[PBEsol on HSE06 geometries] monoclinic ZrO2 (space group P21/c, #14), V_Zr-V_O associate, charge -1, spin 1/2, on the O site with 3 Zr at a mean 2.09 Å, about C1 symmetry, nucleus: Zr with 7 O at 2.05 to 2.27 Å, 4.63 Å from the atom with the most spin (remark: this charge is never the stable one; the isotropic part is numerically unsure by about 3 MHz; the isotropic part lacks core polarization): isotropic hyperfine parameter a for zirconium-91 = -1.67 MHz
[DFT-HSE06] monoclinic HfZrO4 (space group Pc, #7), V_O-C_O associate, polar orthorhombic phase, Hf and Zr in alternate (001) planes, charge +1, spin 1/2, on the O site with 2 Hf and 2 Zr at a mean 2.19 Å and the O site with 2 Hf and 2 Zr at a mean 2.19 Å, about C1 symmetry, nucleus: Zr with 6 O at 2.06 to 2.28 Å and 1 C at 2.32 Å, 2.32 Å from the atom with the most spin (remark: this charge is never the stable one; the isotropic part is numerically unsure by about 3 MHz; the isotropic part lacks core polarization): isotropic hyperfine parameter a for zirconium-91 = -46.1 MHz